α-cristobalite SiO2(101) with 2.4 OSiMe3 and 2.4 OH per nm², C atom (in C10H10Ni; bonded to H, 2 C and Ni; one of 8 alike) of reacted NiCp2 (turned into C11H13Ni (with CH3 from the slab, on Si)), coverage 0.61 per nm²
functional: HSE06 ΔSCF on r2SCAN+rVV10 geometries
remark: not checked against measurements; one of several forms of this termination; other products may be lower
ΔBE(C 1s) vs. gas-phase CH4 (reference C bonded to 4 H): -1.90 eV